{"compound": "monoclinic (P21/c) Hf0.5Zr0.5O2 with Sm on 12.5% of the cation sites and compensating vacancies on 3.12% of the O sites", "system": "stress-free, one quasi-random Hf14Zr14Sm4O62 cell", "method": "r2SCAN+rVV10", "effective coordination number of oxygen": 3.3, "mean interatomic distance from O to its bonded neighbors [Å]": 2.144}
{"compound": "slab model of the orthorhombic Pca21 Hf0.5Zr0.5O2 (001) surface (free-standing, 12 cation layers)", "system": "polar axis c, Hf and Zr in alternate planes, with 1 × (OH⁻ added on the positive face and H⁺ added on the negative face) per 26 Å² cell", "method": "one-shot HSE06 on r2SCAN+rVV10 orbitals and geometries", "remark": "this method missed its lab check; sensitive to the arrangement of H; the k-mesh can miss a band edge", "ionisation potential from the bulk valence band maximum at the positively polarised face [eV]": 7.79, "ionisation potential from the bulk valence band maximum at the negatively polarised face [eV]": 7.17}
{"compound": "amorphous 5:1:3 indium-gallium-zinc oxide", "system": "O atom (bonded to 2 In and 2 Zn; to 1 In and 2 Zn without the defect; 3.98 Å from the defect) at interstitial H (charge +1; as a hydroxyl; nearest metals In at 2.5 Å, In at 2.6 Å, In at 2.7 Å, In at 2.7 Å and In at 3.0 Å)", "method": "r²SCAN", "remark": "such values missed their lab check; a learned potential made the glass", "¹⁷O quadrupole coupling C_Q (eQV_zz/h) [MHz]": -4.13, "quadrupolar asymmetry": 0.29}
{"compound": "the reaction Ru(CH3C(O)CC(CH3)O)(acac)2* → Ru(acac)2* + CH3C(O)CC(CH3)O* on Al-terminated RuAl(100)", "system": "acac: acetylacetonate", "method": "r2SCAN+rVV10//rev-vdW-DF2", "remark": "this method puts whole depositions too far uphill; close to its periodic image, so may depend on the cell's size", "reaction energy at infinite separation of the adsorbed species [eV]": -1.71}
{"compound": "baddeleyite (zirconium oxide)", "system": "complex of an O vacancy and O-site C, charge +1, spin 1/2, on the O site with 4 Zr at a mean 2.21 Å and the O site with 3 Zr at a mean 2.09 Å, about C1 symmetry, nucleus: O with 3 Zr at 2.06 to 2.14 Å, 4.44 Å from the atom with the most spin", "method": "r2SCAN on HSE06 geometries", "remark": "this charge is never the stable one", "electric quadrupole interaction constant eQV_zz/h of O-17 [MHz]": -0.85, "spin density integrated over the atom's Voronoi cell [electrons]": 0.018}
{"compound": "aqueous cleavage of the Ti-N bond of Ti(NH2)3-NHTi(NH2)3 (a cluster model of a nitrogen-rich nitride of Ti) by water", "system": "3 further explicit waters, in pure water, hydrolysis", "method": "ωB97M-V/SMD//B3LYP-D4", "remark": "this method missed its lab check; the metal has fewer neighbors than in many solids, so may react far more easily than its film; the metal may hold too few waters; ωB97M-V's barriers on metals are below measured ones; forms with a further bridge, which can be much lower, were left out", "gas-phase ΔE_el part of the activation Gibbs energy at 25 °C [kJ/mol]": 28.9, "continuum solvation contribution to ΔG‡ at 25 °C [kJ/mol]": 4.2, "zero-point correction to the Gibbs free energy barrier at 25 °C [kJ/mol]": -3.1, "thermal enthalpy contribution to the Gibbs free energy of activation at 25 °C [kJ/mol]": -0.8, "entropic contribution (−TΔS‡) to the Gibbs free energy of activation at 25 °C [kJ/mol]": 3.6}
{"compound": "beta-trisilicon tetranitride", "space_group": "#176", "system": "C interstitial, charge 0, spin 1, about Cs symmetry, nucleus: N with 3 Si at 1.72 to 1.74 Å, 4.03 Å from the atom with the most spin, mean of 2 alike", "method": "r2SCAN on HSE06 geometries", "remark": "in a test radical the isotropic part was over 25% off the all-electron value", "¹⁴N Fermi contact hyperfine constant [MHz]": 1.45, "axial part b of the ¹⁴N hyperfine interaction (A∥ = a_iso + 2b) [MHz]": 0.48}
{"compound": "molybdenum (Mo)", "space_group": "#229", "system": "Al-N pair (Al on Mo's site and interstitial N), 108-site supercell, 3.53 Å apart, sharing 2 host neighbours, N beside 6 Mo", "method": "RPBE on rescaled r2SCAN geometries", "remark": "not checked against measurements; the interaction reaches far, so further shells and periodic images may matter", "binding energy E_b (positive values indicate an attractive interaction) [eV]": 0.146}
{"compound": "otherwise H-passivated (110) surface of Si", "system": "band of the rock of SiH3 bonded to Si (2 modes per cell) at the reacting site after the step Si2H6(g) → Si2H5* + H* (at two bonded surface atoms (bare Si and bare Si)), 1.3 nm² cell", "method": "r2SCAN+rVV10", "remark": "not checked against measurements; this method's intensities are noisy on Si and Ge, and weak ones by twofold or more; the product may have lower forms", "per-cell infrared absorption intensity for light polarized normal to the surface [km/mol]": 10}
{"compound": "rocksalt-structured AlN with 25% of its cation sites taken by Zn and 8.33% by W", "system": "stress-free, one quasi-random Al32Zn12W4N48 cell", "method": "GGA-PBEsol", "remark": "the same calculation in r2SCAN+rVV10 missed its lab check", "energy relative to the wurtzite phase [meV per formula unit]": 227.7}
{"compound": "wurtzite polymorph of ZnO", "system": "(0001) film at +1% biaxial strain, single domain", "method": "r²SCAN", "remark": "not checked against measurements", "elastic stiffness C11 [GPa]": 207, "elastic stiffness C12 [GPa]": 124, "elastic stiffness C13 [GPa]": 109, "elastic stiffness C33 [GPa]": 201, "elastic stiffness C44 [GPa]": 40}
{"compound": "outward diffusion of O at the Cu(111) surface", "system": "2.0 O atoms/nm², from its most stable site 2.15 to 4.3 Å deep to that up to 2.15 Å deep", "method": "BEEF-vdW + harmonic transition-state theory on rescaled rev-vdW-DF2 geometries and vibrations", "base-10 logarithm of the rate constant in s⁻¹ at 200 °C": 4.5, "base-10 logarithm of the rate constant in s⁻¹ at 300 °C": 5.9, "base-10 logarithm of the rate constant in s⁻¹ at 400 °C": 6.9}